GaBAl3O8 [Cm] by DFT-LDA (remark: doubtful: it includes the strain energy of another functional's geometry) => formation enthalpy -2.85 eV per atom
FeCo4Ni intermetallic [P6/mmm, no. 191] by rVV10 => formation enthalpy 0.07 eV per atom
Zr2MnRh intermetallic [Immm, no. 71] by r2SCAN meta-GGA => formation enthalpy -0.41 eV per atom
strontium calcium telluride (SrCa2Te3) [C2/c, no. 15] by HSE06 hybrid DFT => formation enthalpy -1.87 eV per atom
SnSiAs2 [I-42d, no. 122] by DFT-LDA => formation enthalpy 0.09 eV per atom
niobium chromium germanide (Nb3Cr3Ge2) [R32, no. 155] by DFT-LDA (remark: doubtful: it includes the strain energy of another functional's geometry) => formation enthalpy -0.20 eV per atom
NiGeO3 [R-3, no. 148], 62% unlike-species pairs, R-3 ordering by r2SCAN meta-GGA (remark: not the ground state) => formation enthalpy -1.41 eV per atom
NbMn8Ni3 intermetallic [P3m1, no. 156] by DFT (PBEsol) => formation enthalpy 0.05 eV per atom
VWCr4 intermetallic [Pmma, no. 51] by DFT (PBEsol) => formation enthalpy 0.06 eV per atom
Al2MgGeO6 [R3, no. 146] by SevenNet-l3i5 (machine-learned potential) => formation enthalpy -2.55 eV per atom
SnY4S7 [P-3m1] by DFT-LDA (remark: doubtful: it includes the strain energy of another functional's geometry) => formation enthalpy -1.85 eV per atom
hafnium iron boride (HfFe5B2) [Immm, no. 71] by DFT (PBEsol) => formation enthalpy -0.38 eV per atom
magnesium manganese oxide (Mg7MnO8) [P4/mmm, no. 123] by r2SCAN meta-GGA => formation enthalpy -2.88 eV per atom
PdRu3Zr2Si2Ge [Amm2, no. 38] by vdW-DF2 (remark: doubtful: it includes the strain energy of another functional's geometry) => formation enthalpy -0.41 eV per atom
TiIrCuAl5 [P3m1] by r2SCAN meta-GGA => formation enthalpy -0.49 eV per atom
Y2IrPd3 intermetallic [R-3m, no. 166] by HSE06 hybrid DFT => formation enthalpy -0.86 eV per atom
CaCu5As4 [P-3m1] by DFT (PBEsol) => formation enthalpy -0.14 eV per atom
C15 Fe2La by SevenNet-l3i5 (machine-learned potential) => formation enthalpy 0.03 eV per atom
Pb3Cd5S8 [P3m1] by DFT (PBEsol) => formation enthalpy -0.49 eV per atom
La3V2O7 [I4/mmm] by HSE06 hybrid DFT (remark: not the ground state; doubtful: it includes the strain energy of another functional's geometry) => formation enthalpy -3.17 eV per atom
tin gallium telluride (SnGa4Te7) [Pc, no. 7] by r2SCAN meta-GGA => formation enthalpy -0.38 eV per atom
TiAl5TaFe2 intermetallic [Cm, no. 8] by optPBE-vdW (remark: doubtful: it includes the strain energy of another functional's geometry) => formation enthalpy -0.21 eV per atom
barium strontium tungsten oxide (Ba2SrWO6) [C2/m, no. 12] by HSE06 hybrid DFT => formation enthalpy -2.81 eV per atom
ThPb intermetallic [P4/mmm, no. 123] by PBEsol+SOC => formation enthalpy -0.36 eV per atom